Q: What does r2SCAN give for La2P4O13 (C2/c)?
A: The electron density of states mass is 29 m_e, the effective density of conduction states at 300 K is 4e+21 per cm³, the distance to the next conduction band is 0.00 eV, the hole mass is 3.6 m_e, the hole density of states mass is 5.4 m_e and the effective density of valence states at 300 K is 3.2e+20 per cm³.

Task: estimate the r²SCAN+rVV10 result for Ba₃Sc₂Bi₄ (C2/m).
Answer: electron density of states mass 4.5 m_e, effective density of conduction states at 300 K 2.4e+20 per cm³, distance to the next conduction band 0.10 eV, hole mass 0.87 m_e, hole density of states mass 2.0 m_e and effective density of valence states at 300 K 7.1e+19 per cm³

Q: What does r2SCAN give for MnAl₂Se₂S₂ (C2)?
A: The electron density of states mass is 2.2 m_e, the effective density of conduction states at 300 K is 8e+19 per cm³, the distance to the next conduction band of its spin is 0.02 eV, the hole mass is 3.5 m_e, the hole density of states mass is 4.1 m_e and the effective density of valence states at 300 K is 2.1e+20 per cm³.

Q: What does r²SCAN+rVV10 give for Rb₂EuI₄ (Pbam)?
A: The electron density of states mass is 0.35 m_e, the effective density of conduction states at 300 K is 5.2e+18 per cm³, the distance to the next conduction band of its spin is 0.12 eV, the distance to the conduction bottom of the other spin is 0.26 eV, the hole density of states mass is 33 m_e and the effective density of valence states at 300 K is 4.8e+21 per cm³.